1. cubic diamond (carbon), Al(C)–O(C), charge 0, spin 1/2, about Cs symmetry, nucleus: C with 4 C at 1.53 to 1.55 Å, 2.34 Å from the atom with the most spin: r²SCAN on HSE06 geometries spin density integrated over the atom's Voronoi cell 0.029 electrons
2. reaction Al(C2H5)3* + ZrCpCl3* → Al(C2H5)3Cl* + ZrCpCl2* on Al-terminated D023-ZrAl3(110): optB88-vdW//rev-vdW-DF2 (remark: the same calculation in rev-vdW-DF2 missed its lab check) E_a relative to separately adsorbed reactants 0.66 eV
3. α-Ga2O3:Cl (R-3c) with Cl_O on 4.17% of O sites, 2.6×10²¹ cm⁻³, neutral dopants in a periodic supercell, undoped r2SCAN lattice parameters, without SOC: r2SCAN meta-GGA (remark: not checked against measurements) cell volume times rms matrix element of the dopant potential between conduction states separated by 0.86 Å⁻¹ and lying 1.91 eV from the band edge 3 eV Å³
4. amorphous In-Ga-Zn oxide (In:Ga:Zn = 3:1:2), In atom (bonded to 6 O; 3.59 Å from the defect) at interstitial H (charge -1; as H on metal; nearest metals In at 1.8 Å, Zn at 2.0 Å, Ga at 2.7 Å, In at 2.8 Å and Zn at 2.9 Å): HSE06 on r²SCAN geometries (remark: such values missed their lab check, which had only other elements; a learned potential made the glass; usually not the lowest form at this charge; includes a lasting rearrangement of the glass) quadrupole coupling constant C_Q of ¹¹⁵In 164 MHz
5. amorphous In-Zn-O with In:Zn = 2:1, In atom (bonded to 6 O; to 5 O without the defect; 2.60 Å from the defect) at interstitial H (charge -1; as a hydroxyl; nearest metals Zn at 2.5 Å, In at 2.6 Å, In at 2.6 Å, Zn at 2.7 Å and In at 2.9 Å): HSE06 on r²SCAN geometries (remark: such values missed their lab check, which had only other elements; a learned potential made the glass; it may ionize in a larger cell; metals trap two of the electrons, and in HSE06 such forms are almost never as stable as charge +1; includes a lasting rearrangement of the glass) quadrupole coupling constant C_Q of ¹¹⁵In -55 MHz
6. pre-reactive complex of the abstraction Al(C2H5)3 + CF3 → Al(CH3CH)(C2H5)2 + CHF3 in the gas phase, spin-1/2 state: ωB97X-D3(BJ) ΔS with respect to the free reactants at 298 K and 1 bar -152.3 J/(mol K), length of the additional Al-C bond between the two reactants 2.04 angstrom, Mayer bond order for the additional inter-reactant Al-C bond 0.84, sum of Hirshfeld atomic charges Σq over the fragment from reactant 1 0.29 e, net spin population on the first reactant fragment 0.98
7. Cl on O's site in amorphous In-Ga oxide (In:Ga = 1:2), at an O site originally bonded to Ga at 1.86 Å, Ga at 1.87 Å, Ga at 2.06 Å: r2SCAN meta-GGA (remark: a learned potential made the glass; not checked against measurements; one site in one model; includes a lasting rearrangement of the glass) Fermi level, counted upwards from the conduction band minimum, at which the ion takes two electrons and parts into a neutral O vacancy and a distant ion (charge +1) 1.02 eV
8. amorphous HfO2 with 6.7 OH groups/nm², Cl atom (bonded to Al; accepting an H bond from O) of intact adsorbed AlMeCl2, surface coverage 0.84 nm⁻²: PBEsol ΔSCF on r²SCAN+rVV10 geometries (remark: not checked against measurements; one small patch, and a learned potential made the glass; partly dissociated, with a bond stretched by over 18%) core-level Cl 2p3/2 binding-energy shift (relative to Cl bonded to Al in gaseous AlMeCl2) -2.85 eV